First-principles data

Task: estimate the PBE0 result for monoclinic Sr3Li4Si2N6 in C2/m.
Answer: formation energy from the elements -0.96 eV per atom

Task: estimate the HSE result for tetragonal Ga2CaTe4 in I-4.
Answer: calculated smallest direct gap 2.72 eV and calculated E_gap with SO coupling 2.10 eV

Task: estimate the r²SCAN result for monoclinic VPaO5 in P2_1/c.
Answer: cell volume per atom 13.6 Å³ per atom

Q: What does RPA, on RPBE's structures give for trigonal ZnTi2N(0001) in P-3m1 (sites: 1)?
A: The ΔE_H* (RPA) is -0.11 eV.

Q: What does r²SCAN give for monoclinic PdKRbTeO5 in P2_1/m?
A: The calculated density is 5.35 g/cm³, the decomposition energy (negative if stable) is 2 meV/atom and the cohesive energy is 3.79 eV per atom.

Task: estimate the r²SCAN result for tetragonal Pd5MgSi in P4/mmm.
Answer: shear modulus G 54 GPa and modulus of elasticity in tension 144 GPa

Q: What does r²SCAN give for NaGdGe38Te8Se32 in P1?
A: The cell volume per atom is 25.6 Å³ per atom.

Task: estimate the r²SCAN result for cubic Pt24Mn7K in Pm-3m.
Answer: formation energy from the elements -0.39 eV per atom